Calculated properties

## Mo₂C (dimolybdenum carbide) in Pbcn, #60, vacancy-mediated Ni diffusion, replacing molybdenum, paired with a molybdenum vacancy, with a < c < b
optB86b-vdW on r2SCAN geometries results
remark: not checked against measurements
solute-vacancy binding energy (positive if they attract): 0.37 eV

## reaction HiPr-amd* → iPr-amd* + H* on Co(0001), HiPr-amd: N,N'-diisopropylacetamidine, iPr-amd: N,N'-diisopropylacetamidinate
rev-vdW-DF2 results
N-H distance in the transition state (breaking bond): 1.38 Å
magnitude of the transition state's imaginary frequency (rigid slab): 1165 cm-1
net Bader charge on the adsorbate in the transition state: -0.31 e
zero-point correction to the forward barrier: -0.19 eV

## uncovered (0001) face of ruthenium, N atom (bonded to H, C and N, and to Ru of the surface) of intact adsorbed benzotriazole, surface concentration Γ = 0.99 nm⁻²
RPBE ΔSCF on r2SCAN+rVV10 geometries results
remark: its lab check passed, but had no case like this
core-level N 1s binding energy (from the Fermi level, calibrated to one measured line): 400.38 eV

## bare Cu2O(111), reaction HfCl4 → HfCl3* + Cl* (dissociative adsorption), 1.24 nm² cell
transition-state theory on rev-vdW-DF2//r2SCAN+rVV10 results
remark: r2SCAN+rVV10 missed its lab check on barriers; the reference surface relaxed to a lower form
log10 of the rate constant of crossing the barrier in s⁻¹ (from the adsorbed state, 100 °C): 11.0
log10 of the rate constant of crossing the barrier in s⁻¹ (from the adsorbed state, 200 °C): 11.5
log10 of the rate constant of crossing the barrier in s⁻¹ (from the adsorbed state, 300 °C): 11.8
log10 of the rate constant of crossing the barrier in s⁻¹ (from the adsorbed state, 400 °C): 12.1

## SiH2 adsorbed on bare Ir(111), coverage 0.98 per nm², reacted: split into SiH (on Ir) and H (on Ir), 1 Si-H bond opened
r2SCAN+rVV10 results
nonlocal dispersion term of the adsorption energy: -0.26 eV

## pristine (010) facet of Pnma NiSi (smallest lattice constant b), C atom (bonded to 3 H and C; one of 2 alike) of intact adsorbed iPrOH, surface concentration Γ = 0.89 nm⁻²
r2SCAN ΔSCF on r2SCAN+rVV10 geometries results
remark: not checked against measurements; the thin slab distorts; the surface is metastable, as it has a lower form; the hole is probably overscreened in this small cell
core-level C 1s binding-energy shift (relative to C bonded to 3 H and C in gaseous iPrOH, after adding the adsorbate-free surface's work function): -0.32 eV
final-state (screening) part of the C 1s shift (relative to C bonded to 3 H and C in gaseous iPrOH, after adding the adsorbate-free surface's work function): -1.83 eV

## amorphous In-Ga-Zn oxide (In:Ga:Zn = 1:1:4), Zn atom (bonded to 4 O; 3.43 Å from the defect) at an O vacancy (charge 0; the missing O was bonded to 1 Ga and 2 Zn; nearest metals Ga at 1.5 Å, Zn at 1.7 Å, Zn at 1.7 Å, Zn at 3.4 Å and Zn at 3.4 Å)
LAK on r2SCAN geometries results
remark: such values missed their lab check; a learned potential made the glass
quadrupole coupling C_Q of ⁶⁷Zn: 23.5 MHz

## NH₂/NH-terminated β-Si₃N₄(0001) with 6.0 NH₂ nm⁻² and 6.0 NH nm⁻², C atom (in C7H9Ru; bonded to H, 2 C and Ru; one of 4 alike) of the adsorbed product of the step N-H* + Ru(EtCp)2 → N-Ru(EtCp)* + EtCpH, surface concentration Γ = 0.67 nm⁻²
HSE06 ΔSCF on r2SCAN+rVV10 geometries results
remark: not checked against measurements; the product may have lower forms
core-level C 1s binding-energy shift (relative to C bonded to H, 2 C and Ru in gaseous Ru(EtCp)2, 1.43, 1.43 and 2.18 Å from its heavy neighbours): -1.07 eV

## third transition state in the aqueous oxidation of the Ge-Si bond of Ge(SiH3)(OH)2-SiH3 (a cluster model of SiGe) by H2O2 with H3O⁺, 3 further explicit waters, etchant at 1 mol/L, its parts already together, multistep oxidation; at this point: Ge-O forms, O-O breaks and 2 H transfers
B3LYP-D4/C-PCM results
Ge-Si distance (bond to the leaving group): 3.169 Å
magnitude of the imaginary frequency: 452 cm-1
Ge-O distance (forming bond): 2.193 Å
angle between the forming bond and the bond to the leaving group: 31 degrees

## shandite Rh₃Tl₂S₂, crystal structure from r2SCAN
LAK + Boltzmann transport with a constant mean free path results
remark: the same calculation in r2SCAN missed its lab check
apparent carrier density from the size of the mean Hall coefficient at 295 K: 1.28 ×10²² cm⁻³
Hall mobility at 295 K per nm of mean free path: 2.50 cm²/(V s)

## bare W(110), C atom (bonded to 3 H and C) of intact adsorbed EtOH, coverage 0.88 per nm²
RPBE ΔSCF on r2SCAN+rVV10 geometries results
remark: not checked against measurements
core-level C 1s binding-energy shift (relative to C bonded to 3 H and C in gaseous EtOH, after adding the adsorbate-free surface's work function): -0.77 eV

## a-Al₂O₃ slab with 7.2 surface OH per nm², reaction [C6H6N]* + MoCl5 → Cl* + [C6H6N]MoCl4 at a full inhibitor layer of aniline (bound by aniline + OH* → C6H6N* + H2O; 4.5 per nm²), 1.11 nm² periodic slab, gas held at 10 Pa
transition-state theory on optB88-vdW//r2SCAN+rVV10 results
remark: not checked against measurements; a higher saddle may lie on the way; from a constrained structure, not a true saddle; one patch of a glass that a learned potential made; the constraint may raise the top; the slab has a lower form; with estimated vibrations
log10 of the net rate per site in s⁻¹, ignoring competing reactions (250 °C): -22.1
log10 of the net rate per site in s⁻¹, ignoring competing reactions (400 °C): -17.8
log10 of the net rate per site in s⁻¹, ignoring competing reactions (550 °C): -14.9

## monoclinic hafnium oxide in P2₁/c, #14, As-on-O substitution, O site surrounded by 3 Hf atoms averaging 2.08 Å away, m_tot(q = +1) = 0 μB, m_tot(q = 0) = 1 μB
r2SCAN + one-dimensional multiphonon theory with HSE06 coupling results
remark: it has rearranged away from the named sites; a lower electronic state was found; one charge is never the lowest (negative U); the host also self-traps holes; such values missed their lab check badly, and real capture can be far faster
direct multiphonon capture cross-section at 300 K (hole capture at charge 0): 3.8e-19 cm²

## indium gallium oxide (amorphous, 1 In per 5 Ga), Ga atom (with a share of the trapped electrons; neighbours O at 1.87, 1.95 and 2.02 Å; nearest metal Ga at 2.56 Å; 1.48 Å from the defect) at an O vacancy (charge 0; the missing O was bonded to 3 Ga; nearest metals Ga at 1.5 Å, Ga at 1.6 Å, Ga at 2.3 Å, In at 3.1 Å and Ga at 3.4 Å)
DFT (r2SCAN) results
remark: not checked against measurements; a learned potential made the glass; with the core hole its sign may differ
initial-state Ga 1s binding-energy shift (relative to its element's mean in the defect-free film): 0.19 eV
initial-state Ga 1s binding-energy shift (relative to the same atom without the defect): 0.10 eV

## otherwise H-covered Si(110), band of the torsion of SiH bonded to Si (mixed with the bend of H bonded to two Si; one mode per cell) at the reacting site after the step SiH2Cl* → SiH* + HCl(g) (at two bonded surface atoms (Si-SiH2Cl and Si-H)), 1.3 nm² cell
r2SCAN+rVV10 results
remark: the product may have lower forms
share of the named motion in the band: 48 %

## Ca-Si co-doped wurtzite GaN with 8.33% Ca and 8.33% Si on the cation sites, (0001) film, -2% biaxial strain, one Ga₄₀Ca₄Si₄N₄₈ SQS
DFT (LDA) results
remark: the same calculation in r2SCAN+rVV10 missed its lab check
optical permittivity perpendicular to c: 5.57
optical permittivity along c: 5.89

## gas-phase addition pathway from WO₂Cl₂ + CH₄ to W(CH₃O)(OH)Cl₂
ωB97M-V//ωB97X-D3(BJ) results
Eckart tunneling factor at the highest transition state (100 °C, singlet path): 1.4
Eckart tunneling factor at the highest transition state (200 °C, singlet path): 1.2
Eckart tunneling factor at the highest transition state (300 °C, singlet path): 1.1
Eckart tunneling factor at the highest transition state (400 °C, singlet path): 1.1

## ordered Hf₀.₅Zr₀.₅O₂ in Pc, #7, C-on-O substitution adjacent to a C-on-O substitution, polar orthorhombic phase, Hf and Zr in alternate (001) planes, charge -2, at a 4-fold site of O and a 3-fold site of O, C1 symmetry
RPBE at r2SCAN's lattice results
bond length C-C (at the defect): 1.514 Å

## clean (110) facet of Mo, reaction AlMe2(OiPr) → AlMe(OiPr)* + Me* (AlMe2(OiPr) = isopropoxodimethylaluminium), lateral cell area: 1.12 nm²
optB88-vdW//r2SCAN+rVV10 results
remark: not checked against measurements
reaction energy (from the separated reactants to the adsorbed products, with the surface annealed): -2.96 eV

## bare (110) face of RuAl, surface Al atom (bonded to 6 Ru and 3 Al, and to O of the adsorbate; level with the adsorbate-free surface's top heavy atom) beside adsorbed atomic O, surface concentration Γ = 1.00 nm⁻²
RPBE ΔSCF on r2SCAN+rVV10 geometries results
remark: its lab check passed, but had no case like this
core-level Al 2p3/2 binding-energy shift (relative to the substrate's own line): 0.37 eV

## cubic diamond (carbon), Si interstitial, charge q = 0, 2S = 2
HSE06 (partly with r2SCAN force constants) + T-matrix and Boltzmann transport results
remark: the same calculation in r2SCAN missed its lab check; leaves out scattering by the defect's spin or reorientation; from a small supercell, whose images affect the defect strongly
lattice thermal conductivity at 300 K (1e17 defects/cm³): 2590 W/(m K)
lattice thermal conductivity at 300 K (1e18 defects/cm³): 2380 W/(m K)
lattice thermal conductivity at 300 K (1e19 defects/cm³): 1540 W/(m K)
lattice thermal conductivity at 300 K (1e20 defects/cm³): 617 W/(m K)

## hydroxyl-covered monoclinic ZrO₂(1̄11) with a bridging OH density of 4.5 × 10¹⁴ cm⁻², surface Zr atom (bonded to 6 O, and to F of the adsorbate; 1.7 Å below the adsorbate-free surface's top heavy atom; one of 3 alike) beside reacted NF3 (split into NO (with O from the slab, with no bond to the surface) and 3 × F (on Zr)), surface concentration Γ = 0.75 nm⁻²
r2SCAN on r2SCAN+rVV10 geometries results
remark: other products may be lower
Bader charge of Zr (ground state): 2.69 e
Bader charge of Zr (with the core hole, counting its charge): 2.76 e
range of the initial-state Zr 3d5/2 shifts over the like atoms (highest less lowest): 0.07 eV

## amorphous InGaZnO₄ (a-InGaZnO₄), Zn atom (bonded to 4 O; 3.11 Å from the defect) at an O vacancy (charge +2; the missing O was bonded to 2 In, 1 Ga and 1 Zn; nearest metals Zn at 2.5 Å, In at 2.5 Å, Ga at 2.7 Å, In at 2.8 Å and Zn at 3.1 Å)
DFT (r2SCAN) results
remark: not checked against measurements; a learned potential made the glass; without the cell's charged background, about 0.2 eV higher per unit of positive charge; with the core hole its sign may differ
initial-state Zn 1s binding-energy shift (relative to its element's mean in the defect-free film): -0.41 eV
initial-state Zn 1s binding-energy shift (relative to the same atom without the defect): -0.19 eV

## gaseous CoOF2, name: difluorooxocobalt
binary-encounter-Bethe (BEB) theory on Hartree-Fock orbitals with an ωB97M-V threshold results
remark: not checked against measurements; its ionization threshold is unsure; Hartree-Fock's electronic state may differ from DFT's
peak total electron-impact ionization cross section: 5.59 Å²
electron energy at the peak of the ionization cross section: 127 eV